{"formula": "pristine (100) surface of TiN", "case": "bis(ethylcyclopentadienyl)ruthenium adsorbed on a full inhibitor layer of phenylphosphonic acid (bound by PhPO3H2 → PC6H6O3* + ½ H2; 4.5 per nm²), less one molecule per cell,, 1.78 nm² cell", "xc": "rev-vdW-DF2//r2SCAN+rVV10", "remark": "not checked against measurements", "E_ads of the molecule (negative = bound) [eV]": -0.62}